Computed values

With PBEsol, we obtain for AlB2-type zirconium boride a D(E) averaged from about 0.2 eV below to about 0.2 eV above E_F of 0.102 states/eV per atom, a direction-averaged Drude plasma frequency of 4.433 eV, a ħω_p,ab of 4.509 eV, a c-axis unscreened plasma energy of 4.278 eV, an orientation-averaged ρλ product of 22.97 10⁻¹⁶ Ω m² and a ρ_0λ within the basal plane of 22.12 10⁻¹⁶ Ω m².
With rSCAN, we obtain for C2HfTa (P4/mmm) a D(E) averaged from about 0.2 eV below to about 0.2 eV above E_F of 0.248 states/eV per atom and an average Fermi velocity of 8.547 10⁵ m/s.
Calculations on ZrRuPtSi2 (I-4m2) with PBEsol yield a D(E) averaged from about 0.2 eV below to about 0.2 eV above E_F of 0.370 states/eV per atom, a G_VRH of 99.93 GPa, an isotropic Young's modulus in the Voigt–Reuss–Hill (VRH) scheme of 258.5 GPa, a second-order elastic constant C11 of 333.3 GPa, a second-order elastic constant C12 of 153.4 GPa and a second-order elastic constant C13 of 134.4 GPa.
Calculations on hafnium(IV) carbide (Fm-3m) (with the lattice vectors of TaC) with LDA yield a D(E) averaged from about 0.2 eV below to about 0.2 eV above E_F of 0.135 states/eV per atom, a direction-averaged Drude plasma frequency of 3.605 eV and an orientation-averaged ρλ product of 26.60 10⁻¹⁶ Ω m².